| formula | symmetry | system | functional | remark | electron effective mass [m0] |
|---|---|---|---|---|---|
| CdCO₃ | #167 | constrained to the MgCO₃ lattice | r2SCAN+rVV10 | - | 0.68 |
| GaAl₂P₃ | #9 | - | PBE | doubtful | 0.35 |
| NaScO2 | I41/amd | - | LDA (VWN) | - | 0.73 |
| Au₈O₃S | #111 | +1.6% biaxial strain parallel to (001), zero out-of-plane strain | PW91 | - | 0.59 |
| hexagonal La₂O₂S | - | uniaxial strain ε = +2.4% along [0001] | PW91 | doubtful | 1.21 |
| NaBiTi₂O₆ | #12 | -1% equibiaxial strain in (100) | PBE | - | 1.62 |
| Ga2Sb2S3Te2Se | - | sheet | PBEsol | doubtful | 0.75 |
| PbFBr | P4/nmm | on the lattice of PbFCl | PBEsol | - | 0.38 |
| CsRbSiBrI5 | Imm2 | +2.4% biaxial strain in the (001) plane | GLLB-SC | - | 0.39 |
| MgGeO2 | Cmc21 | - | rev-vdW-DF2 | - | 0.42 |
| Ga₂AlPAs₂ | #156 | +1.5% equibiaxial strain in (112̄0) | r2SCAN | - | 0.09 |
| GeO₂ | #70 | - | PBE+D3 | - | 0.40 |